{"formula": "cubic Y2O3", "sg": "Ia-3", "case": "complex formed by Ca on the Y site and N on the O site, charge +2, spin 1, on the Y site with 6 O at a mean 2.28 Å, about C1 symmetry, nucleus: Y with 5 O at 2.16 to 2.31 Å and 1 N at 2.70 Å, 2.7 Å from the atom with the most spin", "xc": "HSE06", "remark": "the isotropic part lacks core polarization", "isotropic HFCC of ⁸⁹Y [MHz]": -2.67, "⁸⁹Y dipolar hyperfine coupling constant T (A∥ = A_iso + 2T) [MHz]": -1.04}